compound	space group	observed	method	remark	result
ZrHf2B6	P6/mmm	-	r2SCAN	metallic, and in good metals electrons carry most of the heat	electronic thermal conductivity from the Wiedemann–Franz law at 300 K 140 W/m-K; K/G 1.01; vl 7.86 km/s; speed of sound (transverse waves) 5.13 km/s; average sound velocity 5.62 km/s; θD 776 K; minimum phonon thermal conductivity 2.2 W/m-K
HfZn2Sn	P4/mmm	-	r2SCAN	metallic, and in good metals electrons carry most of the heat	electronic thermal conductivity from the Wiedemann–Franz law at 300 K 63 W/m-K; K/G 1.76; vl 4.32 km/s; speed of sound (transverse waves) 2.46 km/s; average sound velocity 2.73 km/s; θD 311 K; minimum phonon thermal conductivity 0.75 W/m-K
Al8Sc3Y	P3m1	-	r2SCAN	metallic, and in good metals electrons carry most of the heat	electronic thermal conductivity from the Wiedemann–Franz law at 300 K 37 W/m-K; K/G 1.30; vl 7.53 km/s; speed of sound (transverse waves) 4.64 km/s; average sound velocity 5.12 km/s; θD 576 K; minimum phonon thermal conductivity 1.3 W/m-K
Fe2Si	P-3m1	-	r2SCAN	metallic, and in good metals electrons carry most of the heat	electronic contribution to the thermal conductivity (WF law, PBEsol, 300 K) 29 W/m-K; K/G 1.62; vl 7.74 km/s; speed of sound (transverse waves) 4.50 km/s; average sound velocity 5.00 km/s; θD 678 K; minimum phonon thermal conductivity 1.9 W/m-K
Ir2Ru	P-3m1	-	r2SCAN	metallic, and in good metals electrons carry most of the heat	electronic thermal conductivity from the Wiedemann–Franz law at 300 K 100 W/m-K; K/G 1.51; vl 5.98 km/s; speed of sound (transverse waves) 3.55 km/s; average sound velocity 3.93 km/s; θD 486 K; minimum phonon thermal conductivity 1.3 W/m-K
fcc YH2	-	Debye temperature 537 K	r2SCAN	metallic, and in good metals electrons carry most of the heat	electronic thermal conductivity from the Wiedemann–Franz law at 300 K 46 W/m-K; K/G 1.46; vl 6.16 km/s; speed of sound (transverse waves) 3.69 km/s; average sound velocity 4.08 km/s; θD 534 K; minimum phonon thermal conductivity 1.5 W/m-K
InRu3Zr2	P4/mmm	-	r2SCAN	metallic, and in good metals electrons carry most of the heat	electronic thermal conductivity from the Wiedemann–Franz law at 300 K 80 W/m-K; K/G 2.14; vl 5.59 km/s; speed of sound (transverse waves) 3.00 km/s; average sound velocity 3.35 km/s; θD 388 K; minimum phonon thermal conductivity 0.98 W/m-K
Ir2DySi2	P4/nmm	-	r2SCAN	metallic, and in good metals electrons carry most of the heat	electronic thermal conductivity from the Wiedemann–Franz law at 300 K 18 W/m-K; K/G 2.77; vl 4.90 km/s; speed of sound (transverse waves) 2.42 km/s; average sound velocity 2.72 km/s; θD 318 K; minimum phonon thermal conductivity 0.84 W/m-K